Relaxed structures from a DFT study of Ce on Si's site in GeSi3 (P-4m2)

They can include metastable forms and reference structures, such as a clean host or a free molecule. Learned potentials proposed many of the starting structures, and made any amorphous part.

A periodic cell (CeGe12Si35, charge -1, atomic moments summing to 1.8 μB), relaxed in r2SCAN with forces of up to 0.10 eV/Å left:
48
Lattice="-3.8855 -7.7711 -5.4926 3.8855 -7.7711 5.4926 -7.7711 3.8855 5.4926" pbc="T T T"
Ce -3.396 -6.699 -4.387
Si -5.776 -5.768 -2.79
Si -1.922 -11.557 -1.389
Si -5.841 -7.666 -1.402
Si -1.898 -7.66 -1.371
Si -5.842 -3.856 -1.422
Si -1.904 -3.708 -1.273
Ge -3.876 -11.605 0.012
Ge -7.767 -7.739 0.018
Ge -3.875 -7.696 -0.008
Ge -7.762 -3.821 0.043
Ge -3.908 -3.815 0.032
Ge -0.024 -11.768 0.052
Ge 0.017 -7.805 0.054
Ge 0.039 -3.885 0.105
Si -0.028 -9.798 1.371
Si -3.877 -9.641 1.387
Si 0.001 -5.862 1.433
Si -7.755 -5.788 1.408
Si -3.869 -5.764 1.41
Si -3.86 -1.889 1.436
Si -7.738 -1.849 1.444
Si 0.005 -1.968 1.53
Si -1.944 -9.673 2.75
Si 1.892 -9.678 2.718
Si -5.817 -9.594 2.714
Si -5.804 -5.761 2.754
Si -1.937 -5.779 2.778
Si -9.672 -5.721 2.777
Si 1.944 -5.733 2.77
Si -5.794 -1.876 2.781
Si -1.952 -1.884 2.814
Si -9.444 -1.732 3.018
Si -5.728 -11.565 3.973
Si 1.878 -7.715 4.033
Si -5.87 -7.689 4.096
Si -1.931 -7.732 4.096
Si -5.831 -3.833 4.102
Si -1.952 -3.834 4.123
Si -5.831 0.073 4.106
Ge -7.752 2.894 4.771
Ge -3.896 -7.719 5.479
Ge 0.009 -7.723 5.522
Ge -3.896 -3.855 5.52
Si -3.917 -5.8 6.898
Si 0.03 -5.781 6.909
Si -3.899 -1.901 6.906
Si -1.94 -5.786 8.196

A periodic cell (CeGe12Si35, charge -2, atomic moments summing to 1.2 μB), relaxed in r2SCAN with forces of up to 0.17 eV/Å left:
48
Lattice="-3.8855 -7.7711 -5.4926 3.8855 -7.7711 5.4926 -7.7711 3.8855 5.4926" pbc="T T T"
Ce -3.254 -5.934 -3.202
Si -6.053 -5.826 -2.82
Si -1.97 -9.739 -2.696
Si -1.92 -11.684 -1.376
Si -5.92 -7.737 -1.449
Si -5.942 -3.933 -1.434
Si -1.926 -3.817 -1.387
Si -1.888 -7.878 -1.326
Ge -0.04 -15.386 -0.002
Ge -3.93 -7.761 -0.027
Ge -7.867 -3.894 -0.019
Ge -3.939 -3.88 -0.044
Ge -0.007 -11.828 0.068
Ge 0.009 -7.861 0.112
Ge -0.017 -3.802 0.068
Si -7.811 -1.917 1.32
Si -0.049 -9.848 1.435
Si -3.958 -9.721 1.371
Si -7.831 -5.823 1.403
Si -3.922 -5.806 1.367
Si -0.011 -5.824 1.387
Si -3.933 -1.94 1.381
Si -0.013 -1.82 1.428
Si -5.886 -9.717 2.731
Si -2.017 -9.746 2.734
Si -5.859 -5.814 2.712
Si -1.967 -5.825 2.717
Si -5.909 -1.931 2.734
Si -1.981 -1.915 2.719
Si 1.885 -9.715 2.753
Si 1.901 -5.839 2.763
Si -8.495 -1.955 3.572
Si -5.918 -11.686 4.039
Si -1.99 -7.782 4.038
Si -1.986 -3.867 4.045
Si 1.938 -7.785 4.07
Si -5.922 -7.75 4.05
Si -5.893 -3.883 4.066
Si -5.886 0.028 4.07
Ge -0.034 -7.791 5.43
Ge -3.953 -7.745 5.428
Ge -0.039 -3.885 5.446
Ge -3.933 -3.886 5.463
Ge -3.939 0 5.497
Si -0.146 -5.847 6.809
Si -3.975 -5.83 6.868
Si -3.949 -1.955 6.882
Si -2.024 -5.835 8.186

A periodic cell (CeGe12Si35, charge -2, atomic moments summing to 1.3 μB), relaxed in r2SCAN with forces of up to 0.12 eV/Å left:
48
Lattice="-3.8855 -7.7711 -5.4926 3.8855 -7.7711 5.4926 -7.7711 3.8855 5.4926" pbc="T T T"
Si -2.009 -5.845 -2.798
Si -5.907 -6.036 -2.604
Si -2.002 -11.708 -1.531
Si -1.93 -7.769 -1.456
Si -5.831 -4.009 -1.39
Si -1.898 -3.946 -1.424
Si -5.859 -7.922 -1.302
Ge -3.842 -7.838 0.005
Ge -0.006 -7.707 -0.003
Ge -7.763 -3.907 0.005
Ge -3.844 -3.943 -0.021
Ge 0 -3.849 0.045
Ge 0.026 -15.442 0.076
Ce -0.339 -12.672 0.907
Si -3.869 -9.783 1.407
Si -7.748 -5.854 1.394
Si -3.849 -5.876 1.384
Si -0.007 -5.798 1.421
Si -3.848 -2.019 1.418
Si 0.013 -1.878 1.369
Si -0.004 -9.63 1.47
Si -7.775 -1.998 1.472
Si -5.796 -5.879 2.736
Si -9.71 -5.825 2.699
Si -5.792 -1.981 2.749
Si -5.817 -9.828 2.755
Si -1.944 -9.814 2.779
Si 1.924 -9.75 2.773
Si -1.933 -5.92 2.772
Si 1.916 -5.935 2.776
Si -1.904 -2.022 2.766
Si -5.847 -11.747 4.108
Si -5.761 -7.873 4.054
Si -1.933 -7.871 4.119
Si 1.995 -7.853 4.124
Si -1.918 -3.978 4.104
Si -5.825 -3.917 4.07
Si -5.832 -0.05 4.108
Ge -7.76 -6.568 4.618
Ge -3.876 -7.843 5.541
Ge 0.04 -7.849 5.511
Ge 0.047 -3.98 5.527
Ge -3.887 -3.935 5.501
Ge -3.912 -0.083 5.564
Si -3.921 -5.876 6.906
Si -3.914 -2.025 6.945
Si -0.001 -5.938 6.958
Si -1.966 -5.889 8.24

A periodic cell (CeGe12Si35, atomic moments summing to 1.4 μB), relaxed in r2SCAN with forces of up to 0.22 eV/Å left:
48
Lattice="-3.8855 -7.7711 -5.4926 3.8855 -7.7711 5.4926 -7.7711 3.8855 5.4926" pbc="T T T"
Ce -3.704 -6.823 -4.105
Si -5.92 -5.664 -2.715
Si -1.887 -11.587 -1.374
Si -1.863 -7.666 -1.368
Si -5.836 -7.643 -1.403
Si -5.856 -3.775 -1.366
Si -1.899 -3.732 -1.315
Ge -3.856 -11.59 -0.001
Ge -7.766 -7.717 0.016
Ge -3.86 -7.687 -0.015
Ge -3.884 -3.809 0.021
Ge 0.011 -11.886 0.067
Ge -7.758 -3.791 0.087
Si -0.031 -9.867 1.352
Si -3.869 -9.64 1.386
Si 0.011 -5.91 1.428
Si -7.734 -5.774 1.418
Si -3.86 -5.756 1.401
Si -3.842 -1.877 1.409
Si 0.055 -2.065 1.459
Si -7.705 -1.825 1.453
Si 1.883 -9.677 2.696
Si -5.814 -9.586 2.726
Si -1.934 -9.645 2.739
Si -5.787 -5.758 2.758
Si -1.927 -5.762 2.764
Si -9.656 -5.744 2.783
Si -5.762 -1.873 2.767
Si -1.919 -1.852 2.764
Si -9.477 -1.746 2.935
Si -5.734 -11.533 4.043
Si 1.867 -7.714 4.017
Si -5.858 -7.688 4.105
Si -1.937 -7.706 4.087
Si -5.816 -3.826 4.094
Si -1.913 -3.806 4.097
Si -5.813 0.07 4.09
Ge -7.754 2.908 4.739
Ge -3.884 -7.705 5.483
Ge -0.003 -7.709 5.513
Ge -7.727 -3.97 5.547
Ge -3.87 -3.826 5.49
Ge -7.724 -0.092 5.548
Si -3.914 -5.769 6.884
Si -0.03 -5.757 6.896
Si -3.879 -1.892 6.896
Si -1.974 -5.754 8.235
Si -5.816 -1.852 8.245

A periodic cell (CeGe12Si35, charge -2, atomic moments summing to 1.3 μB), relaxed in r2SCAN with forces of up to 0.12 eV/Å left:
48
Lattice="-3.8855 -7.7711 -5.4926 3.8855 -7.7711 5.4926 -7.7711 3.8855 5.4926" pbc="T T T"
Ce -3.686 -6.738 -4.487
Si -5.831 -5.719 -2.74
Si -1.899 -11.557 -1.392
Si -5.833 -7.657 -1.405
Si -1.87 -7.65 -1.4
Si -5.854 -3.821 -1.391
Si -1.889 -3.781 -1.311
Ge -3.857 -11.589 0.013
Ge -7.757 -7.733 0.026
Ge -3.848 -7.681 -0.028
Ge -3.877 -3.819 0.018
Ge -0.007 -11.747 0.063
Ge 0.026 -7.81 0.064
Ge 0.032 -3.928 0.092
Ge -7.776 -3.788 0.059
Si 0.003 -9.788 1.387
Si -3.863 -9.62 1.384
Si -7.748 -5.772 1.413
Si -3.86 -5.758 1.411
Si -3.837 -1.891 1.433
Si 0.021 -5.877 1.458
Si 0.006 -1.996 1.508
Si -7.744 -1.852 1.484
Si -1.932 -9.655 2.75
Si 1.931 -9.695 2.744
Si -5.796 -9.574 2.733
Si -1.93 -5.778 2.789
Si -9.677 -5.735 2.775
Si -5.791 -5.748 2.764
Si 1.961 -5.747 2.79
Si -5.775 -1.866 2.769
Si -1.925 -1.882 2.812
Si -9.6 -1.777 2.874
Si -5.759 -11.516 4.013
Si -5.864 -7.67 4.108
Si -1.923 -7.724 4.116
Si 1.905 -7.725 4.053
Si -5.815 -3.815 4.109
Si -1.94 -3.828 4.127
Si -5.821 0.074 4.102
Ge -7.736 2.725 4.667
Ge -3.889 -7.73 5.494
Ge 0.03 -7.707 5.537
Ge -3.88 -3.85 5.527
Si -3.901 -5.8 6.9
Si 0.002 -5.758 6.929
Si -3.88 -1.893 6.922
Si -1.956 -5.754 8.231

A periodic cell (CeGe12Si35, charge +1, atomic moments summing to 0.9 μB), relaxed in r2SCAN with forces of up to 0.31 eV/Å left:
48
Lattice="-3.8855 -7.7711 -5.4926 3.8855 -7.7711 5.4926 -7.7711 3.8855 5.4926" pbc="T T T"
Ce -3.252 -6.517 -4.049
Si -5.818 -5.744 -2.785
Si -1.941 -11.589 -1.394
Si -5.831 -7.681 -1.437
Si -5.873 -3.842 -1.419
Si -1.846 -7.726 -1.287
Si -1.946 -3.686 -1.286
Ge -0.034 -11.783 0.014
Ge -3.89 -11.609 -0.007
Ge -7.757 -7.738 -0.008
Ge -3.891 -7.711 -0.011
Ge -7.794 -3.854 0.046
Ge -3.943 -3.843 0.024
Si -0.042 -9.839 1.367
Si -3.893 -9.668 1.383
Si -7.75 -5.807 1.407
Si -3.877 -5.787 1.398
Si -0.009 -5.843 1.411
Si -7.715 -1.865 1.41
Si -3.871 -1.903 1.399
Si 0.039 -1.956 1.461
Si -1.959 -9.682 2.735
Si -5.844 -9.631 2.721
Si -5.807 -5.789 2.744
Si -1.947 -5.79 2.755
Si -9.657 -5.731 2.777
Si -5.79 -1.9 2.772
Si -1.95 -1.878 2.755
Si -9.159 -1.774 3.221
Si 1.775 -7.737 3.939
Si -5.782 -11.622 4.006
Si -5.876 -7.716 4.086
Si -1.958 -7.742 4.074
Si -5.817 -3.859 4.083
Si -1.934 -3.834 4.076
Si -5.82 0.052 4.089
Ge -3.91 -7.721 5.468
Ge -0.038 -7.736 5.504
Ge -3.876 -3.843 5.482
Ge -7.684 -3.939 5.582
Ge -7.726 0.009 5.551
Si -3.898 -5.79 6.869
Si 0.019 -5.782 6.877
Si -3.896 -1.906 6.878
Si -5.879 -5.819 8.152
Si -1.937 -5.812 8.192
Si -5.833 -1.846 8.219
Ge -3.992 -4.424 10.518

A periodic cell (CeGe12Si35, atomic moments summing to 1.4 μB), relaxed in r2SCAN with forces of up to 0.17 eV/Å left:
48
Lattice="-3.8855 -7.7711 -5.4926 3.8855 -7.7711 5.4926 -7.7711 3.8855 5.4926" pbc="T T T"
Ce -3.349 -5.84 -3.043
Si -6.116 -5.824 -2.866
Si -1.928 -9.725 -2.72
Si -5.915 -7.736 -1.495
Si -5.946 -3.928 -1.467
Si -1.927 -11.686 -1.414
Si -1.844 -7.889 -1.321
Si -1.853 -3.77 -1.339
Ge -3.92 -7.756 -0.081
Ge -3.93 -3.898 -0.086
Ge -7.852 -3.902 -0.034
Si -3.93 -9.725 1.307
Si -3.909 -5.825 1.335
Si -7.81 -1.921 1.3
Si -3.926 -1.942 1.326
Si -0.023 -9.885 1.443
Si -7.806 -5.835 1.37
Si 0.004 -5.831 1.369
Si 0.018 -1.768 1.439
Si -5.849 -9.714 2.672
Si -2.014 -9.748 2.696
Si 1.923 -9.702 2.743
Si -5.85 -5.823 2.682
Si -1.959 -5.83 2.68
Si -5.889 -1.938 2.699
Si -1.983 -1.911 2.673
Si -8.496 -1.936 3.57
Si -5.889 -11.657 4.019
Si -5.882 -7.772 4.011
Si -1.989 -7.784 4.009
Si -5.858 -3.894 4.032
Si -1.976 -3.869 3.999
Si -5.853 0.024 4.039
Si 1.939 -7.744 4.07
Ge -3.942 -7.752 5.41
Ge -0.049 -7.789 5.402
Ge -3.91 -3.883 5.426
Ge -0.04 -3.89 5.399
Ge -7.781 -11.443 5.471
Ge -7.762 -7.984 5.48
Ge -3.917 -0.003 5.464
Ge -7.71 -3.998 5.574
Ge -7.717 0.113 5.562
Si -3.961 -5.824 6.834
Si -0.195 -5.838 6.772
Si -3.921 -1.957 6.845
Si -2.046 -5.827 8.178
Si -5.845 -1.946 8.209

A periodic cell (CeGe12Si35, charge -1, atomic moments summing to 0.9 μB), relaxed in r2SCAN with forces of up to 0.19 eV/Å left:
48
Lattice="-3.8855 -7.7711 -5.4926 3.8855 -7.7711 5.4926 -7.7711 3.8855 5.4926" pbc="T T T"
Ce -3.336 -5.819 -3.174
Si -6.104 -5.838 -2.858
Si -1.949 -9.735 -2.722
Si -5.911 -7.746 -1.491
Si -5.932 -3.932 -1.478
Si -1.899 -11.666 -1.389
Si -1.861 -3.781 -1.362
Si -1.867 -7.867 -1.347
Ge -3.92 -7.763 -0.071
Ge -7.85 -3.91 -0.059
Ge -3.922 -3.898 -0.088
Ge 0.002 -15.378 0.049
Ge 0.041 -7.846 0.076
Ge 0.043 -3.812 0.069
Si -3.947 -9.72 1.336
Si -3.899 -5.819 1.33
Si -3.927 -1.951 1.337
Si -7.794 -1.925 1.262
Si -0.031 -9.825 1.417
Si -7.811 -5.83 1.371
Si 0.017 -5.831 1.379
Si 0.006 -1.833 1.411
Si -5.87 -9.717 2.707
Si -2.011 -9.738 2.701
Si 1.907 -9.687 2.744
Si -5.838 -5.817 2.672
Si -1.951 -5.827 2.687
Si -5.904 -1.937 2.701
Si -1.978 -1.927 2.679
Si 1.931 -5.833 2.754
Si -8.513 -1.931 3.512
Si -5.915 -11.68 4.029
Si -1.984 -7.781 4.013
Si -5.896 -7.747 4.013
Si -5.868 -3.892 4.03
Si -1.977 -3.87 4.015
Si -5.86 0.025 4.037
Si 1.978 -7.765 4.094
Ge -0.031 -7.799 5.403
Ge -3.945 -7.742 5.4
Ge -3.921 -3.884 5.437
Ge -0.031 -3.885 5.415
Ge -7.743 -7.922 5.526
Ge -3.921 -0.007 5.466
Si -3.967 -5.829 6.842
Si -0.177 -5.85 6.767
Si -3.93 -1.956 6.858
Si -2.031 -5.825 8.169

A periodic cell (CeGe24Si71, atomic moments summing to 1.4 μB), relaxed in r2SCAN:
96
Lattice="7.7711 0 -10.9852 3.8855 11.6566 -5.4926 7.7711 3.8855 10.9852" pbc="T T T"
Si 9.74 9.711 -13.753
Si 9.723 7.783 -12.399
Si 9.678 11.567 -12.311
Si 13.636 11.609 -12.35
Ge 11.664 7.772 -10.994
Ge 11.667 11.645 -10.98
Ge 7.761 0.256 -10.86
Si 11.644 5.83 -9.592
Si 7.76 6.012 -9.582
Si 11.661 9.705 -9.58
Si 15.542 13.597 -9.582
Ce 7.634 2.946 -9.484
Si 7.737 9.786 -9.519
Si 9.875 1.839 -8.197
Si 9.713 5.803 -8.243
Si 5.805 9.723 -8.2
Si 9.716 9.713 -8.237
Si 13.602 9.708 -8.236
Si 5.767 3.846 -6.864
Si 9.75 3.823 -6.906
Si 5.828 7.766 -6.892
Si 9.702 7.759 -6.901
Si 13.59 7.769 -6.894
Si 9.706 11.658 -6.907
Si 13.604 11.655 -6.902
Si 5.768 11.655 -6.839
Ge 7.772 3.855 -5.518
Ge 11.671 3.896 -5.483
Ge 7.77 7.766 -5.49
Ge 11.646 7.774 -5.497
Ge 3.893 7.851 -5.495
Ge 7.767 11.649 -5.505
Ge 11.651 11.682 -5.52
Ge 15.546 11.657 -5.493
Ge 3.856 0.017 -5.45
Si 7.767 1.928 -4.092
Si 3.882 1.976 -4.093
Si 7.777 5.81 -4.109
Si 11.664 5.836 -4.087
Si 3.902 5.913 -4.105
Si 7.769 9.712 -4.09
Si 11.622 9.743 -4.133
Si 15.539 9.714 -4.089
Si 3.898 9.834 -4.131
Si 11.699 13.607 -4.1
Si 15.56 13.599 -4.091
Si 5.821 1.944 -2.755
Si 9.712 1.942 -2.751
Si 1.972 5.847 -2.769
Si 5.837 5.83 -2.758
Si 9.717 5.817 -2.754
Si 5.82 9.713 -2.759
Si 13.557 9.737 -2.789
Si 13.622 13.612 -2.754
Si 13.602 5.79 -2.75
Si 9.711 9.715 -2.749
Si 9.781 13.594 -2.749
Si 2.061 3.865 -1.477
Si 13.506 7.765 -1.476
Si 5.836 3.884 -1.415
Si 9.718 3.88 -1.405
Si 13.651 3.881 -1.362
Si 5.833 7.772 -1.419
Si 9.708 7.763 -1.412
Si 9.717 11.654 -1.4
Si 13.586 11.67 -1.415
Ge 15.565 8.666 -0.69
Ge 3.921 3.867 0.029
Ge 7.773 3.892 -0.006
Ge 11.664 3.877 -0.013
Ge 7.767 7.775 0
Ge 11.633 7.758 0.031
Ge 7.79 11.635 0.033
Ge 11.656 11.666 0.005
Ge 15.537 11.812 -0.019
Si 3.97 1.911 1.417
Si 7.716 5.83 1.397
Si 11.558 5.794 1.419
Si 7.786 9.699 1.424
Si 11.64 9.719 1.401
Si 11.648 13.6 1.418
Si 5.796 5.827 2.75
Si 9.633 5.831 2.748
Si 13.571 9.693 2.75
Si 9.715 9.713 2.768
Si 9.703 13.617 2.758
Si 13.311 5.709 2.923
Si 5.832 3.879 4.085
Si 9.709 3.89 4.094
Si 9.702 7.771 4.093
Si 9.72 11.669 4.091
Ge 7.767 3.883 5.498
Ge 7.761 7.774 5.495
Ge 11.616 7.831 5.527
Si 7.772 5.83 6.893
Si 9.715 5.784 8.233

A periodic cell (CeGe24Si71, charge -1, atomic moments summing to 0.9 μB), relaxed in r2SCAN with forces of up to 0.17 eV/Å left:
96
Lattice="7.7711 0 -10.9852 3.8855 11.6566 -5.4926 7.7711 3.8855 10.9852" pbc="T T T"
Si 9.712 9.704 -13.717
Si 9.708 7.748 -12.385
Si 9.678 11.694 -12.4
Si 13.618 11.69 -12.407
Ge 7.779 7.675 -10.982
Ge 11.648 7.757 -10.98
Ge 7.764 11.584 -10.975
Ge 11.65 11.663 -11.013
Ge 7.767 3.653 -10.871
Ce 7.82 0.877 -9.714
Si 7.77 5.703 -9.608
Si 11.636 5.81 -9.579
Si 7.783 9.627 -9.604
Si 11.658 9.715 -9.595
Si 15.516 13.555 -9.608
Si 5.85 9.693 -8.25
Si 9.714 9.702 -8.25
Si 9.874 2.047 -8.161
Si 5.842 5.802 -8.247
Si 9.693 5.817 -8.242
Si 13.598 9.698 -8.244
Si 13.593 13.577 -8.242
Si 5.8 3.898 -6.862
Si 5.829 7.741 -6.908
Si 9.71 7.763 -6.907
Si 13.592 7.756 -6.894
Si 9.709 11.644 -6.894
Si 13.6 11.637 -6.894
Si 5.888 11.668 -6.933
Si 9.754 3.931 -6.834
Ge 3.874 3.822 -5.47
Ge 7.769 3.875 -5.49
Ge 7.767 7.747 -5.501
Ge 11.646 7.753 -5.496
Ge 11.656 11.634 -5.492
Ge 15.547 11.624 -5.491
Ge 7.781 11.661 -5.459
Ge 11.675 3.893 -5.443
Si 3.88 1.882 -4.09
Si 7.764 1.932 -4.088
Si 7.771 5.814 -4.082
Si 11.677 5.836 -4.059
Si 3.883 9.507 -4.067
Si 7.771 9.69 -4.094
Si 11.656 9.692 -4.088
Si 15.538 9.693 -4.071
Si 11.704 13.575 -4.083
Si 15.558 13.575 -4.092
Si 3.87 5.71 -4.037
Si 5.819 1.926 -2.747
Si 1.949 1.964 -2.743
Si 1.937 5.796 -2.719
Si 5.831 5.804 -2.733
Si 9.718 5.815 -2.739
Si 13.605 5.867 -2.725
Si 5.833 9.706 -2.745
Si 9.712 9.692 -2.746
Si 13.591 9.686 -2.733
Si 9.781 13.586 -2.739
Si 13.63 13.573 -2.736
Si 1.886 3.876 -1.358
Si 5.822 3.866 -1.391
Si 9.71 3.867 -1.401
Si 13.521 3.903 -1.44
Si 5.82 7.76 -1.396
Si 9.714 7.755 -1.393
Si 13.651 7.774 -1.352
Si 9.72 11.637 -1.406
Si 13.606 11.628 -1.396
Ge 3.871 3.869 -0.003
Ge 7.768 3.857 0.005
Ge 11.632 3.887 0.032
Ge 7.764 7.744 0.004
Ge 11.663 7.753 0
Ge 7.767 11.609 -0.013
Ge 11.658 11.639 0.004
Si 3.962 1.953 1.44
Si 7.726 5.802 1.409
Si 11.579 5.833 1.437
Si 7.774 9.683 1.408
Si 11.657 9.693 1.41
Si 11.651 13.58 1.412
Si 9.681 13.581 2.732
Si 5.797 5.808 2.752
Si 9.648 5.808 2.755
Si 13.471 5.902 2.779
Si 9.71 9.68 2.75
Si 5.828 3.871 4.105
Si 9.712 3.863 4.093
Si 9.705 7.745 4.104
Si 9.709 11.626 4.082
Ge 11.642 14.361 4.657
Ge 7.773 3.862 5.499
Ge 7.763 7.754 5.503
Ge 11.656 11.473 5.488
Si 7.771 5.809 6.906

A periodic cell (CeGe24Si71, charge +1, atomic moments summing to 0.9 μB), relaxed in r2SCAN:
96
Lattice="7.7711 0 -10.9852 3.8855 11.6566 -5.4926 7.7711 3.8855 10.9852" pbc="T T T"
Si 9.726 7.768 -12.383
Si 13.602 11.688 -12.423
Si 9.717 11.488 -12.275
Ge 11.674 7.773 -10.989
Ge 11.703 11.646 -10.962
Ge 7.792 0.142 -10.895
Ce 7.049 2.662 -9.556
Si 11.644 5.83 -9.594
Si 7.79 5.908 -9.591
Si 11.664 9.702 -9.571
Si 15.538 13.6 -9.593
Si 7.743 9.717 -9.517
Si 9.644 1.931 -8.321
Si 9.723 5.81 -8.23
Si 9.718 9.711 -8.23
Si 13.603 9.707 -8.232
Si 13.61 13.599 -8.236
Si 9.725 3.836 -6.925
Si 5.849 7.749 -6.896
Si 9.712 7.763 -6.897
Si 13.588 7.766 -6.895
Si 5.801 11.633 -6.853
Si 9.705 11.659 -6.901
Si 13.594 11.654 -6.9
Si 5.777 3.91 -6.794
Ge 7.8 3.868 -5.485
Ge 11.648 3.891 -5.491
Ge 7.782 7.766 -5.485
Ge 11.652 7.769 -5.491
Ge 7.773 11.655 -5.489
Ge 11.648 11.675 -5.509
Ge 15.54 11.658 -5.503
Si 3.887 1.937 -4.093
Si 7.772 1.933 -4.076
Si 7.78 5.824 -4.089
Si 11.669 5.829 -4.087
Si 3.909 5.911 -4.098
Si 7.771 9.71 -4.083
Si 11.629 9.731 -4.121
Si 15.542 9.719 -4.097
Si 3.904 9.764 -4.13
Si 11.647 13.604 -4.095
Si 15.536 13.586 -4.082
Si 1.974 5.867 -2.791
Si 5.821 9.727 -2.753
Si 13.571 9.762 -2.79
Si 13.587 13.608 -2.753
Si 17.502 13.56 -2.783
Si 5.825 1.943 -2.749
Si 5.84 5.839 -2.746
Si 9.73 5.813 -2.748
Si 13.615 5.802 -2.747
Si 9.718 9.714 -2.74
Si 2.138 3.883 -1.543
Si 13.575 7.802 -1.482
Si 5.852 3.889 -1.413
Si 9.726 3.882 -1.395
Si 13.654 3.878 -1.375
Si 5.845 7.785 -1.413
Si 9.721 7.754 -1.409
Si 9.702 11.659 -1.403
Si 13.581 11.672 -1.406
Ge 15.687 8.298 -0.477
Ge 3.939 3.872 0.02
Ge 7.782 3.889 -0.002
Ge 11.682 3.858 -0.005
Ge 7.779 7.776 0.007
Ge 11.674 7.776 0.023
Ge 7.754 11.659 -0.01
Ge 11.643 11.666 -0.001
Ge 15.53 11.735 -0.017
Ge 15.503 15.506 0.043
Si 3.866 1.929 1.419
Si 7.713 5.829 1.397
Si 11.544 5.794 1.418
Si 7.764 9.722 1.397
Si 11.635 9.726 1.405
Si 11.643 13.595 1.415
Si 5.821 1.94 2.739
Si 9.695 9.723 2.75
Si 13.582 9.682 2.724
Si 9.697 13.612 2.747
Si 5.794 5.821 2.755
Si 9.622 5.836 2.765
Si 13.572 13.586 2.774
Si 13 5.712 3.251
Si 5.816 3.875 4.09
Si 9.698 3.882 4.094
Si 9.692 7.786 4.093
Si 9.714 11.669 4.082
Ge 7.757 3.876 5.497
Ge 7.754 7.773 5.494
Ge 11.668 11.698 5.462
Ge 11.586 7.818 5.557
Si 7.777 5.826 6.887
Si 9.718 5.768 8.225

A periodic cell (CeGe24Si71, atomic moments summing to 1.4 μB), relaxed in r2SCAN:
96
Lattice="7.7711 0 -10.9852 3.8855 11.6566 -5.4926 7.7711 3.8855 10.9852" pbc="T T T"
Si 9.728 9.726 -13.74
Si 9.715 7.779 -12.403
Si 9.698 11.691 -12.414
Si 13.612 11.595 -12.332
Ge 7.782 7.79 -11
Ge 11.649 7.781 -10.993
Ge 11.626 11.662 -10.988
Si 7.771 5.847 -9.622
Si 11.674 5.844 -9.581
Si 7.775 9.727 -9.602
Si 11.653 9.725 -9.578
Si 15.51 13.572 -9.626
Ce 8.735 1.634 -9.462
Si 5.962 1.924 -8.318
Si 9.709 5.86 -8.28
Si 5.846 9.685 -8.254
Si 5.851 5.806 -8.245
Si 9.702 9.726 -8.242
Si 13.597 9.706 -8.235
Si 13.599 13.592 -8.24
Si 5.829 3.835 -6.932
Si 5.824 7.753 -6.903
Si 9.713 7.783 -6.901
Si 13.605 7.771 -6.891
Si 5.778 11.637 -6.93
Si 9.698 11.676 -6.891
Si 13.603 11.653 -6.895
Si 9.71 3.997 -6.842
Ge 3.891 0.005 -5.499
Ge 3.91 3.873 -5.501
Ge 7.74 3.882 -5.49
Ge 11.686 3.932 -5.454
Ge 7.767 7.762 -5.51
Ge 11.656 7.782 -5.51
Ge 7.735 11.64 -5.493
Ge 11.653 11.662 -5.503
Ge 15.552 11.654 -5.499
Si 3.882 1.948 -4.091
Si 7.772 1.946 -4.082
Si 3.89 5.806 -4.09
Si 7.772 5.834 -4.089
Si 11.668 5.887 -4.059
Si 3.866 9.7 -4.142
Si 7.79 9.702 -4.09
Si 11.664 9.728 -4.105
Si 15.556 9.717 -4.092
Si 11.732 13.607 -4.1
Si 15.572 13.605 -4.102
Si 5.817 1.947 -2.753
Si 13.607 5.856 -2.753
Si 5.823 9.717 -2.797
Si 9.733 9.704 -2.753
Si 13.602 9.715 -2.769
Si 13.648 13.599 -2.753
Si 1.957 5.824 -2.749
Si 5.828 5.837 -2.745
Si 9.712 5.83 -2.745
Si 9.829 13.599 -2.729
Si 13.459 3.846 -1.539
Si 1.884 3.897 -1.393
Si 5.823 3.89 -1.403
Si 9.701 3.888 -1.407
Si 5.821 7.792 -1.404
Si 9.718 7.772 -1.396
Si 13.595 7.797 -1.409
Si 9.732 11.643 -1.401
Si 13.615 11.657 -1.416
Ge 3.86 3.912 -0.019
Ge 7.766 3.889 -0.007
Ge 11.633 3.895 -0.002
Ge 7.772 7.762 -0.01
Ge 11.663 7.76 -0.001
Ge 15.474 7.754 0.021
Ge 7.802 11.579 0.029
Ge 11.678 11.645 -0.004
Si 4.061 1.968 1.386
Si 7.795 5.829 1.4
Si 11.728 5.832 1.418
Si 11.676 9.707 1.406
Si 11.662 13.595 1.398
Si 7.791 9.661 1.452
Si 5.851 5.833 2.739
Si 9.754 5.823 2.725
Si 9.675 13.548 2.675
Si 9.742 9.684 2.757
Si 2.934 1.989 3.474
Si 5.848 3.902 4.093
Si 9.726 3.89 4.08
Si 9.736 7.752 4.097
Si 9.714 11.645 4.076
Ge 11.474 15.385 5.265
Ge 7.789 3.884 5.492
Ge 7.784 7.771 5.486
Ge 11.656 11.617 5.48
Si 7.775 5.833 6.893
Si 9.711 5.837 8.237
